Computed values

| compound | space group | functional | ε_2 at 0.5 eV excluding the intraband (Drude) term | ε_2 at 0.75 eV excluding the intraband (Drude) term | ε_2 at 1 eV excluding the intraband (Drude) term | ε_2 at 1.25 eV excluding the intraband (Drude) term | ε_2 at 1.5 eV excluding the intraband (Drude) term | ε_2 at 2 eV excluding the intraband (Drude) term |
|---|---|---|---|---|---|---|---|---|
| GaGe2Bi | I-42d | r2SCAN+rVV10 | 2.3 | 7.3 | 27 | 26 | 21 | 14 |